| formula | space group | method | result |
|---|---|---|---|
| SrMnO2Br | Cmcm | r2SCAN+U | maximum sphere-projected spin moment 3.22 Bohr magnetons |
| YIr4Ge6 | I-42m | r2SCAN meta-GGA | atomic volume 18 Å3/atom |
| CaPtSi3 | I4mm | r2SCAN meta-GGA | Im ε_inter at ħω = 0.5 eV 39; Im ε_inter at ħω = 0.75 eV 50; Im ε_inter at ħω = 1 eV 40; Im ε_inter at ħω = 1.25 eV 36; Im ε_inter at ħω = 1.5 eV 23; Im ε_inter at ħω = 2 eV 13 |
| NaBaCdAs2 | C2/m | r2SCAN+rVV10 | energy above the convex hull 55 meV atom⁻¹; cohesive energy 2.95 eV/atom; volumetric mass density 5.09 g/cm3 |
| Na8P8O24·6H2O | P-1 | r2SCAN meta-GGA | atomic volume 12 Å3/atom |
| La3AgIn3 | C2/m | r2SCAN meta-GGA | mean Bader basin volume V_Bader of La 27.0 Å^3; mean Bader basin volume V_Bader of Ag 27.2 Å^3; mean Bader basin volume V_Bader of In 34.7 Å^3 |
| ZrRu6Ga5 | Cmmm | r2SCAN meta-GGA | plasma frequency ωp 4.34 eV; Fermi velocity vF (rms) 3.55 ×10⁵ m/s; bulk resistivity × electron mean free path 10.8 ×10⁻¹⁶ Ω m²; lowest Drude plasma frequency 3.84 eV; largest principal value of ωp 4.65 eV; resistivity–mean free path product along the best axis 9.70 ×10⁻¹⁶ Ω m² |
| Eu3(SeO3)2Cl2 | C2 | r2SCAN meta-GGA | magnetisation μ0M 1.03 T |
| AgMnTeO6 | P-31c | r2SCAN meta-GGA | main component Vzz of the EFG tensor at Ag -0.62 ×10²¹ V/m²; asymmetry parameter of the electric field gradient at Ag 0.00; main component Vzz of the EFG tensor at Mn -0.05 ×10²¹ V/m²; asymmetry parameter of the electric field gradient at Mn 0.00; absolute value of the nuclear quadrupole coupling constant of manganese 0.427 MHz; highest pure quadrupole resonance frequency of manganese 0.128 MHz |
| LiCe2TiO6 | P2_1/c | r2SCAN+U | main component Vzz of the EFG tensor at Li -0.061 ×10²¹ V/m²; asymmetry parameter of the electric field gradient at Li 0.24; absolute value of the nuclear quadrupole coupling constant of lithium 0.059 MHz; highest pure quadrupole resonance frequency of lithium 0.030 MHz; main component Vzz of the EFG tensor at Ti 1.58 ×10²¹ V/m²; asymmetry parameter of the electric field gradient at Ti 0.96 |
| ScNiCuIn | F-43m | r2SCAN meta-GGA | unscreened free-carrier plasma energy ħω_p 4.78 eV; lowest plasmon excitation energy 13.19 eV; plasmonic quality factor −ε1/ε2 at 633 nm 0.56; solar absorptance of an opaque sample 42 %; fraction of daylight transmitted by a 10-nm-thick film 40 %; average interband ε₂ between 800 and 2500 nm 31 |
| Pd5AuZn6 | Cmmm | r2SCAN meta-GGA | DOS at the Fermi level (SOC included) 0.23 per eV per atom |
| BaZrF6 | R-3 | r2SCAN meta-GGA | mean Bader basin volume V_Bader of Ba 23.4 Å^3; mean Bader basin volume V_Bader of Zr 9.8 Å^3; mean Bader basin volume V_Bader of F 14.3 Å^3 |
| Sr3SeO6 | P2_1/c | r2SCAN meta-GGA | bulk-to-shear modulus ratio 2.31; longitudinal wave speed cL 5.98 km/s; shear sound velocity 3.13 km/s; Debye velocity 3.50 km/s; Debye temp. 435 K; minimum lattice contribution to the thermal conductivity 1.2 W/mK |
| BaSrAl | I4mm | r2SCAN meta-GGA | atomic volume 42 Å3/atom |
| Nb5S2 | C2/c | r2SCAN meta-GGA | Im ε_inter at ħω = 3 eV 20; Im ε_inter at ħω = 5 eV 9.9 |
| C11H9BrN4S | Pc | r2SCAN + spin-orbit coupling | spin-orbit-induced spin splitting in the valence band 1 meV; conduction-band spin splitting Δc 0.00 meV |
| Pt2AgB | R-3m | r2SCAN meta-GGA | bandgap calculated with spin–orbit coupling (SOC) 0.00 eV |
| Cs2YPuS4 | P2/m | r2SCAN+rVV10 | main component Vzz of the EFG tensor at Y 2.65 ×10²¹ V/m²; asymmetry parameter of the electric field gradient at Y 0.05 |
| K2Cu(SeO3)2 | C2/m | r2SCAN meta-GGA | energy offset ΔE to the next same-spin valence band 0.10 eV |
| LiBePO4 | R3 | r2SCAN meta-GGA | P–O nearest-neighbor distance 1.53 angstrom; Be–O nearest-neighbor distance 1.61 angstrom; Li–O nearest-neighbor distance 1.90 angstrom |
| BaPt5Si3 | Cmcm | r2SCAN meta-GGA | mean Bader basin volume V_Bader of Ba 24.0 Å^3; mean Bader basin volume V_Bader of Pt 20.7 Å^3; mean Bader basin volume V_Bader of Si 11.0 Å^3 |
| Ho2Si2O7 | Pnma | r2SCAN meta-GGA | electron occupation of the 5d subshell per holmium atom 1.1; band center ε_5d − E_VBM of occupied Ho states -2.82 eV; electron occupation of the 3p subshell per silicon atom 0.9; band center ε_3p − E_VBM of occupied Si states -3.89 eV; electron occupation of the 2p subshell per oxygen atom 5.1; band center ε_2p − E_VBM of occupied O states -2.33 eV |
| Y2HfCo2 | Immm | r2SCAN meta-GGA | first-neighbor distance r(Co–Co) 2.29 angstrom; Hf–Co nearest-neighbor distance 2.56 angstrom; Y–Co nearest-neighbor distance 2.92 angstrom |